r2SCAN run on a-InGaZnO (In:Ga:Zn = 1:3:2), O atom (bonded to 1 In and 2 Zn at 1.88 to 2.07 Å), defect-free, quenched sample 8 (remark: such values missed their lab check; a learned potential made the glass) finished: ¹⁷O QCC (C_Q) = 5.43 MHz, EFG tensor asymmetry = 0.51
HSE06 on r2SCAN geometries run on amorphous Ga-Zn oxide (Ga:Zn = 1:2), O atom (bonded to 2 Ga and 1 Zn; 2.86 Å from the defect) at an O vacancy holding one H (charge -1; as H on metal; the missing O was bonded to 1 Ga and 2 Zn; nearest metals Zn at 1.3 Å, Zn at 2.0 Å, Ga at 2.7 Å, Ga at 3.2 Å and Ga at 3.4 Å) (remark: such values missed their lab check; a learned potential made the glass; metals trap two of the electrons, and in HSE06 such forms are almost never as stable as charge +1) finished: ¹⁷O QCC (C_Q) = 5.99 MHz
HSE06 on r2SCAN geometries run on a-InGaZnO (In:Ga:Zn = 2:1:1), O atom (bonded to 1 In, 1 Ga and 2 Zn at 1.88 to 2.23 Å), defect-free, quenched sample 8 (remark: such values missed their lab check; a learned potential made the glass) finished: ¹⁷O QCC (C_Q) = 4.11 MHz
HSE06 on r2SCAN geometries run on a-InGaZnO4 (cooling rate 3 K/ps), O atom (bonded to 2 In, 1 Ga and 1 Zn; 2.74 Å from the defect) at interstitial H (charge -1; as H on metal; nearest metals Ga at 1.8 Å, In at 1.9 Å, Ga at 2.6 Å, In at 2.8 Å and Zn at 3.5 Å) (remark: such values missed their lab check; a learned potential made the glass; usually not the lowest form at this charge; includes a lasting rearrangement of the glass) finished: ¹⁷O QCC (C_Q) = -2.65 MHz
HSE06 on r2SCAN geometries run on amorphous indium-zinc oxide (1:5 In:Zn), O atom (bonded to 4 Zn; 3.41 Å from the defect) at an O vacancy (charge +2; the missing O was bonded to 4 Zn; nearest metals Zn at 1.7 Å, Zn at 2.4 Å, Zn at 2.7 Å, Zn at 2.9 Å and In at 3.1 Å) (remark: such values missed their lab check; a learned potential made the glass; includes a lasting rearrangement of the glass) finished: ¹⁷O QCC (C_Q) = 2.96 MHz
HSE06 on r2SCAN geometries run on amorphous indium-gallium oxide (2:1 In:Ga), O atom (bonded to 2 In and 2 Ga at 1.88 to 2.45 Å), defect-free, quenched sample 7 (remark: such values missed their lab check; a learned potential made the glass) finished: ¹⁷O QCC (C_Q) = -2.12 MHz
LAK on r2SCAN geometries run on amorphous indium-zinc oxide (5:1 In:Zn), O atom (bonded to 3 In; to 4 In without the defect; 3.65 Å from the defect) at interstitial H (charge -1; as a hydroxyl; nearest metals In at 2.7 Å, In at 2.7 Å, In at 2.9 Å, In at 3.3 Å and In at 3.3 Å) (remark: such values missed their lab check; a learned potential made the glass; metals trap two of the electrons, and in HSE06 such forms are almost never as stable as charge +1; includes a lasting rearrangement of the glass) finished: ¹⁷O QCC (C_Q) = 5.81 MHz
HSE06 on r2SCAN geometries run on amorphous gallium-zinc oxide (5:1 Ga:Zn), O atom (of a hydroxyl; neighbours Ga at 1.92 Å (which has 5 O), Ga at 1.95 Å (4 O); H at 0.989 Å; 0.99 Å from the defect) at interstitial H (charge +1; as a hydroxyl; nearest metals Ga at 2.4 Å, Ga at 2.4 Å, Ga at 2.4 Å, Ga at 2.5 Å and Ga at 2.9 Å) (remark: such values missed their lab check; a learned potential made the glass) finished: ¹⁷O QCC (C_Q) = 5.69 MHz, EFG tensor asymmetry = 0.68